Computed values

1. bare Ru(0001) versus amorphous HfO2 with 6.7 OH per nm², initial uptake of tetrakis(dimethylamido)hafnium after the inhibitor (dimethylamino)trimethylsilane (100 Pa; a layer with a one-molecule gap in each cell wherever it stays), precursor at 10 Pa: transition-state theory on optB88-vdW//r²SCAN+rVV10 (no better than guessing on published processes) (remark: r2SCAN+rVV10 missed its lab check on sticking probabilities; first steps on ideal surfaces, not a film's selectivity; one patch of a glass that a learned potential made; this approach missed its lab check on selectivity; uptake on HfO2 is rough; uptake on Ru(0001) may be too high) log10 of the uptake rate on Ru(0001) over that on HfO2 (150 °C) 0.0, log10 of the uptake rate on Ru(0001) over that on HfO2 (250 °C) 0.1